Computed values

Within r2SCAN+rVV10, 1T-Te2Ti is found to have a density of states within about 0.2 eV of the Fermi energy of 0.394 states/eV per atom and a mean magnitude of the group velocity on the Fermi surface of 4.075 10⁵ m/s.

A sheet of HfPtSe2Te2 was studied in DFT-PBE, where its average nearest-neighbor distance ⟨d_NN⟩ equals 2.622 Å, its thickness between the outermost atoms equals 3.562 Å, its lattice parameter a equals 3.875 Å, its lattice parameter b equals 6.373 Å and its avg. NN distance at the Pt site (6 neighbors) equals 2.670 Å.